Q: What does r²SCAN give for Ba2GaGe3 in Fmmm, no. 69?
A: The unscreened Drude plasma frequency ħω_p is 3.74 eV, the minimum unscreened ħω_p over polarizations is 1.93 eV, the lowest volume plasmon energy Ep is 11.50 eV, the solar absorptivity of the opaque material is 51 %, the T_vis of a 10 nm film is 31 % and the bandwidth of hyperbolic dispersion is 0.00 eV.

Task: estimate the r²SCAN result for Sr2MgTaO6 in Fm-3m, no. 225.
Answer: unscreened Drude plasma frequency ħω_p 2.01 eV, lowest volume plasmon energy Ep 1.30 eV, width of the transparency window above the plasmon 4.04 eV, solar absorptivity of the opaque material 79 %, T_vis of a 10 nm film 98 % and mean imaginary dielectric constant ε₂ due to interband transitions at wavelengths of 800 to 2500 nm 1.9

Q: What does r²SCAN give for La2Rh6GeB in Pmmn, no. 59?
A: The unscreened Drude plasma frequency ħω_p is 2.36 eV, the minimum unscreened ħω_p over polarizations is 2.28 eV, the lowest volume plasmon energy Ep is 12.01 eV, the solar absorptivity of the opaque material is 44 %, the T_vis of a 10 nm film is 22 % and the bandwidth of hyperbolic dispersion is 0.00 eV.

Task: estimate the r²SCAN result for Ba6Ag5Ga in Immm, no. 71.
Answer: unscreened Drude plasma frequency ħω_p 2.91 eV, minimum unscreened ħω_p over polarizations 2.59 eV, lowest volume plasmon energy Ep 6.67 eV, solar absorptivity of the opaque material 47 %, T_vis of a 10 nm film 44 % and bandwidth of hyperbolic dispersion 0.00 eV

Task: estimate the r²SCAN result for La3Au3Zn8 in Immm.
Answer: unscreened Drude plasma frequency ħω_p 3.73 eV, minimum unscreened ħω_p over polarizations 2.93 eV, lowest volume plasmon energy Ep 12.32 eV, plasmonic figure of merit −ε′/ε″ at 633 nm 0.34, solar absorptivity of the opaque material 34 % and T_vis of a 10 nm film 23 %

Task: estimate the r²SCAN result for Zr2Co2Si in C2/c, no. 15.
Answer: unscreened Drude plasma frequency ħω_p 2.72 eV, minimum unscreened ħω_p over polarizations 2.25 eV, lowest volume plasmon energy Ep 17.60 eV, plasmonic figure of merit −ε′/ε″ at 633 nm 0.13, solar absorptivity of the opaque material 41 % and T_vis of a 10 nm film 22 %

Task: estimate the r²SCAN result for YNi2Ge2 in I4/mmm, no. 139.
Answer: unscreened Drude plasma frequency ħω_p 4.97 eV, minimum unscreened ħω_p over polarizations 4.50 eV, solar absorptivity of the opaque material 45 %, T_vis of a 10 nm film 40 % and mean imaginary dielectric constant ε₂ due to interband transitions at wavelengths of 800 to 2500 nm 23

Q: What does r²SCAN give for YSc2Mg8 in C2/m, no. 12?
A: The unscreened Drude plasma frequency ħω_p is 3.22 eV, the minimum unscreened ħω_p over polarizations is 2.95 eV, the lowest volume plasmon energy Ep is 11.50 eV, the plasmonic figure of merit −ε′/ε″ at 633 nm is 0.57, the solar absorptivity of the opaque material is 32 % and the T_vis of a 10 nm film is 26 %.